At the r2SCAN on HSE06 geometries level, a pair made of Si on the Hf site and a substitutional F impurity at the O site (SiHf–FO) in zircon-type hafnium silicate (charge 0, spin 1/2, about C1 symmetry, nucleus: O with 2 Si at 1.66 to 1.70 Å and 1 Hf at 2.30 Å, 1.7 Å from the atom with the most spin) shows a quadrupole coupling eQVzz/h of ¹⁷O of -4.81 MHz and a net spin on the atom (in its Voronoi cell) of 0.041 electrons. According to r2SCAN on HSE06 geometries, Sn on Ga's site next to a vacancy of Ga in beta-Ga2O3 (space group C2/m) (charge -1, spin 1/2, on the Ga site with 4 O at a mean 1.84 Å and the Ga site with 4 O at a mean 1.84 Å, about Cs symmetry, nucleus: O with 2 Ga at 1.98 to 1.99 Å, with the most spin) (remark: this charge is never the stable one) has a quadrupole coupling eQVzz/h of ¹⁷O of -14.0 MHz and a net spin on the atom (in its Voronoi cell) of 0.896 electrons. According to DD-PBE0 on HSE06 geometries, La on Zr's site next to La on Zr's site in monoclinic ZrO2 (space group P21/c) (charge -1, spin 1/2, about C1 symmetry, nucleus: O with 2 Zr at 2.09 to 2.15 Å and 2 La at 2.39 to 2.40 Å, 2.52 Å from the atom with the most spin) (remark: this charge is never the stable one; the sign means little, as η is near 1) has a quadrupole coupling eQVzz/h of ¹⁷O of -1.22 MHz. At the r2SCAN on HSE06 geometries level, a pair made of an O vacancy and a substitutional Ga impurity at the Hf site (VO–GaHf) in HZO (HfZrO4) (space group Pc) (polar orthorhombic phase, Hf and Zr in alternate (001) planes, charge +2, spin 1/2, on the O site with 2 Hf and 1 Zr at a mean 2.11 Å, about C1 symmetry, nucleus: O with 2 Hf at 2.01 to 2.21 Å and 1 Zr at 2.15 Å, 2.7 Å from the atom with the most spin) shows a quadrupole coupling eQVzz/h of ¹⁷O of 1.63 MHz and a net spin on the atom (in its Voronoi cell) of 0.050 electrons. According to r2SCAN on HSE06 geometries, a substitutional Lu impurity at the Hf site (LuHf) in hafnium oxide (HfO2) (space group Pca21) (charge +1, spin 1, about C1 symmetry, nucleus: O with 3 Hf at 2.13 to 2.27 Å and 1 O at 2.35 Å, 4.41 Å from the atom with the most spin) (remark: a lower, rearranged state exists; the electron may be partly the host's own) has a quadrupole coupling eQVzz/h of ¹⁷O of -6.78 MHz and a net spin on the atom (in its Voronoi cell) of 0.483 electrons. At the r2SCAN on HSE06 geometries level, a pair made of H at an interstitial site and a substitutional Zn impurity at the Al site (H_{i}–Zn_{Al}) in alpha-alumina (space group R-3c) (charge +2, spin 1, about C1 symmetry, nucleus: O with 4 Al at 1.87 to 2.02 Å, 2.49 Å from the atom with the most spin) shows a quadrupole coupling eQVzz/h of ¹⁷O of -1.06 MHz and a net spin on the atom (in its Voronoi cell) of 0.146 electrons. At the DD-PBE0 on HSE06 geometries level, a substitutional Mn impurity at the Ti site (MnTi) in tetragonal strontium titanate (space group I4/mcm) (charge -2, spin 5/2, about Ci symmetry, nucleus: O with 1 Ti at 1.81 Å, 1 Mn at 2.08 Å and 4 Sr at 2.66 to 2.85 Å, 2.08 Å from the atom with the most spin, mean of 6 alike) (remark: some of the distortion may be the host's own; the sign means little, as η is near 1) shows a quadrupole coupling eQVzz/h of ¹⁷O of -0.32 MHz. According to r2SCAN on HSE06 geometries, a pair made of a substitutional N impurity at the O site and a substitutional Mg impurity at the In site (NO–MgIn) in bixbyite indium oxide (charge +1, spin 1/2, on the In site with 6 O at a mean 2.19 Å, about C1 symmetry, nucleus: O with 1 N at 1.37 Å and 1 Mg at 2.12 Å, 1.37 Å from the atom with the most spin) has a quadrupole coupling eQVzz/h of ¹⁷O of -11.3 MHz and a net spin on the atom (in its Voronoi cell) of 0.233 electrons. According to r2SCAN on HSE06 geometries, a pair made of a substitutional Ti impurity at the Mg site and a substitutional Li impurity at the Mg site (TiMg–LiMg) in magnesium oxide (MgO) (charge 0, spin 1/2, about Cs symmetry, nucleus: O with 5 Mg at 2.11 to 2.13 Å and 1 Ti at 2.13 Å, 2.13 Å from the atom with the most spin) has a quadrupole coupling eQVzz/h of ¹⁷O of -0.69 MHz and a net spin on the atom (in its Voronoi cell) of 0.027 electrons. At the r2SCAN on HSE06 geometries level, a substitutional Fe impurity at the Ge site (FeGe) in rutile germanium dioxide (space group P42/mnm) (charge -1, spin 5/2, about D2h symmetry, nucleus: O with 3 Ge at 1.87 to 1.89 Å, 4.37 Å from the atom with the most spin, mean of 2 alike) shows a quadrupole coupling eQVzz/h of ¹⁷O of 7.55 MHz and a net spin on the atom (in its Voronoi cell) of 0.007 electrons. According to PBEsol on HSE06 geometries, interstitial H in ZrSiO4 (space group I41/amd) (charge 0, spin 1/2, about C1 symmetry, nucleus: O with 1 Si at 1.61 Å and 2 Zr at 2.21 to 2.22 Å, 2.22 Å from the atom with the most spin) (remark: this charge is never the stable one; the sign means little, as η is near 1) has a quadrupole coupling eQVzz/h of ¹⁷O of -2.39 MHz. At the r2SCAN on HSE06 geometries level, a pair made of a substitutional N impurity at the O site and a substitutional Ga impurity at the Zn site (NO–GaZn) in zinc oxide (ZnO) (charge +1, spin 1/2, about Cs symmetry, nucleus: O with 1 Ga at 1.88 Å and 3 Zn at 2.02 to 2.04 Å, 3.03 Å from the atom with the most spin) shows a quadrupole coupling eQVzz/h of ¹⁷O of -1.83 MHz and a net spin on the atom (in its Voronoi cell) of 0.013 electrons. According to r2SCAN on HSE06 geometries, a pair made of Cu at an interstitial site and a substitutional Sn impurity at the Si site (Cu_{i}–Sn_{Si}) in alpha-quartz silica (charge 0, spin 1/2, about C1 symmetry, nucleus: O with 2 Si at 1.61 to 1.62 Å, 3.2 Å from the atom with the most spin) (remark: this charge is never the stable one) has a quadrupole coupling eQVzz/h of ¹⁷O of -5.37 MHz and a net spin on the atom (in its Voronoi cell) of 0.056 electrons. At the r2SCAN on HSE06 geometries level, Al on Sn's site next to Zn on Sn's site in rutile SnO2 (space group P42/mnm) (charge -2, spin 1/2, about Cs symmetry, nucleus: O with 1 Al at 2.01 Å and 1 Sn at 2.15 Å, with the most spin) shows a quadrupole coupling eQVzz/h of ¹⁷O of -12.9 MHz and a net spin on the atom (in its Voronoi cell) of 0.848 electrons. At the r2SCAN on HSE06 geometries level, a pair made of a substitutional Zr impurity at the La site and a substitutional F impurity at the O site (ZrLa–FO) in hexagonal lanthanum oxide (charge +1, spin 1/2, on the O site with 6 La at a mean 2.73 Å, about C1 symmetry, nucleus: O with 1 Zr at 2.14 Å and 3 La at 2.31 to 2.37 Å, 2.14 Å from the atom with the most spin) (remark: the sign means little, as η is near 1) shows a quadrupole coupling eQVzz/h of ¹⁷O of 1.06 MHz. At the r2SCAN on HSE06 geometries level, a pair made of a substitutional O impurity and a substitutional Mg impurity (OC–MgC) in diamond (carbon) (charge -1, spin 1/2, about Cs symmetry, nucleus: O with 2 C at 1.42 Å and 1 Mg at 1.75 Å, part of the defect, 2.06 Å from the atom with the most spin) shows a quadrupole coupling eQVzz/h of ¹⁷O of -12.5 MHz and a net spin on the atom (in its Voronoi cell) of 0.087 electrons.